Calculated properties

* RbLiZnF6 (space group P312, No. 149), +1.5% [0001] uniaxial strain: DFT (LDA) (remark: doubtful: the average over energy may be far from the value at the Fermi level itself, and can even change the other way) mean density of states in a window of roughly ±0.2 eV centred on EF 1.226 states/eV per atom
* ordered Hg0.5Zn0.5Se (space group P63mc, No. 186): DFT (PBEsol) B0 56 GPa
* Li3H3P2 (space group Pm): DFT (PBEsol) calculated minimum direct energy gap 1.636 eV
* LaNi2In2B (space group P4/mmm, No. 123): PET-OMat-S (machine-learned potential) G_VRH 50.99 GPa, modulus of elasticity (Hill average) 130.8 GPa, c11 182.5 GPa, c12 62.36 GPa, c13 67.29 GPa, c33 148.0 GPa